DFT results

| Compound | Symmetry | System | Theory | Result |
|---|---|---|---|---|
| tetragonal Ba2HfO4 | I4/mmm | (001) face, 13.3 Å film | DFT-PBEsol | ionization energy 3.82 eV |
| Si6CGe5 | C222 | neutral Si vacancy (next to 4 Ge), 24-atom cell | DFT-PBEsol | calculated gap between filled and empty levels 0.000 eV |